First-principles data

Task: estimate the r²SCAN+SOC result for monoclinic MgCdO2 [Cm].
Answer: intrinsic electrical conductivity in the most conductive direction divided by the relaxation time at 900 K 0.0017 ×10¹⁸ per Ω m s, undoped conductivity-to-relaxation-time ratio in the second most conductive principal direction at 900 K 0.0014 ×10¹⁸ per Ω m s and undoped electrical conductivity normalised by relaxation time τ (third principal axis, 900 K) 0.0012 ×10¹⁸ per Ω m s

Task: estimate the r²SCAN+SOC result for holes in KCuZrS3 [Cmcm] (remark: The undoped crystal's own electrons and holes change the coefficient by 10 μV/K or more up to 10¹⁹ per cm³ at 900 K, and the second set's often at heavier doping and lower temperature too. Those values hang on the gap, and on giving electrons and holes the same relaxation time. r2SCAN usually makes a gap too narrow. HSE06 gives these bands a gap of 1.49 eV).
Answer: Seebeck coefficient (1e+18 cm⁻³ doping, 300 K) 529 μV K⁻¹, Seebeck coefficient (1e+19 cm⁻³ doping, 300 K) 332 μV K⁻¹, Seebeck coefficient (1e+20 cm⁻³ doping, 300 K) 144 μV K⁻¹ and Seebeck coefficient (1e+21 cm⁻³ doping, 300 K) 24 μV K⁻¹

Task: estimate the r²SCAN and r²SCAN+rVV10 result for cubic In3AlAs4 [P-43m].
Answer: high-frequency relative permittivity 11.0, lattice contribution to the static dielectric constant 2.64, refractive index n 3.31, birefringence 0.000, reflectance R (hν < Eg) 0.287 and electronic part of the polarisability (αel) 39.1 Å³ per formula unit

Q: What does r²SCAN+rVV10 give for Ag3NbS4 [P-43m] (at 300 K)?
A: The cubic force at classical thermal amplitudes (% of harmonic) is 19, the 4ph percentage of the scattering rate of heat-carrying modes is 38 and the Wigner coherence term as a percentage of total κL is 5.